{"compound": "SiH2I2 adsorbed on Ru/Si-terminated CsCl-type RuSi(110) precovered with 6.2 CO per nm²", "system": "lateral cell area: 0.97 nm²", "method": "RPBE//rev-vdW-DF2", "remark": "the same calculation in rev-vdW-DF2 missed its lab check on clean surfaces; it may split as it lands", "adsorption energy E_ads (negative = bound) [eV]": 0.70, "E_ads − E_ads(clean surface), positive if weaker [eV]": 1.49}
{"compound": "Mo(PhMe)2 adsorbed on Mo(110) precovered with 9.1 NH per nm²", "system": "1.75 nm² cell", "method": "RPBE//rev-vdW-DF2", "remark": "the same calculation in rev-vdW-DF2 missed its lab check on clean surfaces; the layer has a lower arrangement that the search missed", "adsorption energy E_ads (negative = bound) [eV]": 1.75, "E_ads − E_ads(clean surface), positive if weaker [eV]": 1.70}
{"compound": "additional CO on Ir(111) already covered with 7.8 CO/nm²", "system": "lateral cell area: 1.03 nm²", "method": "optB88-vdW//rev-vdW-DF2", "remark": "the same calculation in rev-vdW-DF2 missed its lab check on clean surfaces; the layer rearranges into a higher form than its reference, and a lower one may exist", "adsorption energy E_ads (negative = bound) [eV]": -1.61, "E_ads − E_ads(clean surface), positive if weaker [eV]": 0.53}
{"compound": "atomic I adsorbed on Si-terminated C54-TiSi2(111) precovered with 1.7 C6H6 per nm²", "system": "lateral cell area: 1.82 nm²", "method": "optB88-vdW//rev-vdW-DF2", "remark": "the same calculation in rev-vdW-DF2 missed its lab check on clean surfaces", "adsorption energy E_ads (negative = bound) [eV]": -2.61}
{"compound": "Co(EtCp)2 adsorbed on Si-terminated CoSi2(111) precovered with 5.4 Cl per nm²", "system": "lateral cell area: 1.49 nm²", "method": "r2SCAN+rVV10//rev-vdW-DF2", "remark": "the same calculation in rev-vdW-DF2 missed its lab check on clean surfaces; includes a transfer of charge that depends on the cell, and is probably overstated", "adsorption energy E_ads (negative = bound) [eV]": -2.24, "E_ads − E_ads(clean surface), positive if weaker [eV]": -0.28}
{"compound": "RhH(PF3)4 adsorbed on the Rh(111) surface precovered with 5.7 × 10^14 NH/cm²", "system": "lateral cell area: 1.57 nm²", "method": "rev-vdW-DF2", "remark": "this method missed its lab check on clean surfaces; an adsorbed state may be short-lived", "adsorption energy E_ads (negative = bound) [eV]": -1.05}
{"compound": "CH3 adsorbed on Al-terminated RuAl(100) precovered with 6.5 CH3 per nm²", "system": "1.07 nm² cell", "method": "rev-vdW-DF2", "remark": "this method missed its lab check on clean surfaces; the layer rearranges into a higher form than its reference, and a lower one may exist", "adsorption energy E_ads (negative = bound) [eV]": -1.85, "E_ads − E_ads(clean surface), positive if weaker [eV]": 0.50}
{"compound": "atomic N adsorbed on GaN(0001), with H on three in four of the top Ga atoms", "system": "adsorbate density 0.95 nm^-2", "method": "RPBE-D3//r2SCAN+rVV10", "remark": "not checked against measurements; the slab has an unscreened polarization field; at best metastable, as a reacted form is lower in r2SCAN+rVV10; a bond of the surface opens", "adsorption energy (negative if bound) [eV]": -1.46, "energy of adsorption from half an isolated N2 molecule [eV]": 3.60}
{"compound": "Co(CO)3(NO)* on Al/Co-terminated CoAl(110) precovered with 2.2 CH3CH(CH2)CH3/nm²", "system": "lateral cell area: 0.91 nm²", "method": "RPBE//rev-vdW-DF2", "remark": "the same calculation in rev-vdW-DF2 missed its lab check on clean surfaces; an adsorbed state may be short-lived; it may split as it lands", "adsorption energy E_ads (negative = bound) [eV]": -0.75}
{"compound": "Zn(C2H5)2 on the (0001) surface of ruthenium precovered with 15.7 zinc atoms per nm²", "system": "lateral cell area: 1.02 nm²", "method": "optB88-vdW//rev-vdW-DF2", "remark": "the same calculation in rev-vdW-DF2 missed its lab check on clean surfaces", "adsorption energy E_ads (negative = bound) [eV]": -0.59}
{"compound": "adsorbed SiF4 on fluorinated bixbyite-phase In2O3(111) with a bridging F density of 3.4 nm⁻²", "system": "non-dissociative adsorption, θ = 0.56 nm⁻²", "method": "r2SCAN+rVV10", "remark": "not checked against measurements; a bond of the surface opens", "adsorption energy (negative if bound) [eV]": -1.17}
{"compound": "CH3N(CH3)CH2C(CH3)O adsorbed on Al/Cu-terminated θ-CuAl2(101)", "method": "optB88-vdW//rev-vdW-DF2", "remark": "the same calculation in rev-vdW-DF2 missed its lab check", "adsorption energy E_ads (negative = bound) [eV]": -2.16, "formation energy with CH4(g), H2O(g), NH3(g) and H2(g) as reference species [eV]": 3.18}
{"compound": "Mo(PF3)6 on the Mo/Si-terminated (110) surface of tetragonal MoSi2", "method": "rev-vdW-DF2", "remark": "this method missed its lab check", "adsorption energy E_ads (negative = bound) [eV]": -0.57, "energy of formation from Mo(s), HF(g), PH3(g) and H2(g) [eV]": -12.03}
{"compound": "RuCp2 adsorbed on bare GaP(110)", "system": "coverage 0.80 per nm², intact", "method": "RPBE-D3//r2SCAN+rVV10", "remark": "the same calculation in r2SCAN+rVV10 missed its lab check", "adsorption energy (negative if bound) [eV]": -0.54}
{"compound": "Al(N(CH3)2)F2 adsorbed on Al-terminated NiAl(100)", "method": "r2SCAN+rVV10//rev-vdW-DF2", "remark": "the same calculation in rev-vdW-DF2 missed its lab check", "adsorption energy E_ads (negative = bound) [eV]": -3.38, "ΔE_form, energy zero set by solid Al and CH4, NH3, HF and H2 gases [eV]": -4.17}
{"compound": "N2O adsorbed on chlorinated monoclinic HfO2(-111), with 2.3 terminal Cl and 6.9 bridging Cl per nm²", "system": "coverage 0.76 per nm², intact", "method": "HSE06-D3//r2SCAN+rVV10", "remark": "not checked against measurements", "adsorption energy (negative if bound) [eV]": -0.24}
{"compound": "HfBr4 adsorbed on Hf/N-terminated HfN(100)", "method": "optB88-vdW//rev-vdW-DF2", "remark": "the same calculation in rev-vdW-DF2 missed its lab check", "adsorption energy E_ads (negative = bound) [eV]": -4.65, "ΔE_f (vs. Hf(s), HBr(g), H2(g)) [eV]": -10.45}
{"compound": "CF2/Si(111)-(2×2) adatom/rest-atom reconstruction (bare)", "system": "non-dissociative adsorption, θ = 0.65 nm⁻²", "method": "HSE06-D3//r2SCAN+rVV10", "remark": "the same calculation in r2SCAN+rVV10 missed its lab check; the gap nearly closes, so it's sensitive to the cell and method; at best metastable, as a reacted form is lower in r2SCAN+rVV10", "adsorption energy (negative if bound) [eV]": -1.87}
{"compound": "TaBr5/Al3Ta(110) (Al-terminated, Al precoverage 17.2 nm⁻²)", "system": "lateral cell area: 1.4 nm²", "method": "RPBE//rev-vdW-DF2", "remark": "the same calculation in rev-vdW-DF2 missed its lab check on clean surfaces", "adsorption energy E_ads (negative = bound) [eV]": 0.11, "E_ads − E_ads(clean surface), positive if weaker [eV]": 1.03}
{"compound": "MeOH adsorbed on bare diamond(100), with symmetric dimers (2×1)", "system": "coverage 0.99 per nm², intact", "method": "r2SCAN+rVV10", "remark": "this method missed its lab check; a lower magnetic state wasn't used; at best metastable, as a reacted form is lower in r2SCAN+rVV10", "adsorption energy (negative if bound) [eV]": -0.39}
{"compound": "EtOH adsorbed on AlN(10-10), with one OH on each top Al and one H on each top N", "system": "non-dissociative adsorption, θ = 1.08 nm⁻²", "method": "rev-vdW-DF2//r2SCAN+rVV10", "remark": "not checked against measurements; the surface is metastable, as it has a lower form", "adsorption energy (negative if bound) [eV]": -0.65}
{"compound": "Ru(EtCp)2 adsorbed on bare θ-TaN(0001), ending in Ta", "system": "non-dissociative adsorption, θ = 1.12 nm⁻²", "method": "rev-vdW-DF2", "remark": "the same calculation in r2SCAN+rVV10 missed its lab check; partly dissociated, with a bond stretched by over 18%; the surface is metastable, as it has a lower form", "adsorption energy (negative if bound) [eV]": -5.38}
{"compound": "SiHCl3/TaSi2(10-12) (Si-terminated, Si precoverage 7.9 nm⁻²)", "system": "lateral cell area: 1.53 nm²", "method": "RPBE//rev-vdW-DF2", "remark": "the same calculation in rev-vdW-DF2 missed its lab check on clean surfaces", "adsorption energy E_ads (negative = bound) [eV]": 0.27}
{"compound": "acetylacetone (enol) adsorbed on a free monolayer of MoSe2", "system": "non-dissociative adsorption, θ = 0.66 nm⁻²", "method": "HSE06-D3//r2SCAN+rVV10", "remark": "not checked against measurements", "adsorption energy (negative if bound) [eV]": -0.71}